{"compound": "initially bare Cu(111), then modified (added Cl: 6.1 per nm²)", "system": "recoil ejection of CuCl from the surface, kick along the outward normal to the group CuCl as a whole with ligands that it shared with its neighbours, which has 9 Cu-Cu and 2 Cl-Cu bonds to the surface and whose Cu lies 1.86 Å below the highest atom, 0.66 nm² cell at 0 K, one trajectory after a recoil of 6.766 eV", "method": "r²SCAN molecular dynamics", "vertical displacement of CuCl at 15.18 fs [Å]": 0.54, "vertical displacement of CuCl at 30.37 fs [Å]": 1.05, "vertical displacement of CuCl at 45.85 fs [Å]": 1.53, "vertical displacement of CuCl at 62.72 fs [Å]": 2.01, "vertical displacement of CuCl at 81.31 fs [Å]": 2.50, "vertical displacement of CuCl at 103.49 fs [Å]": 3.05}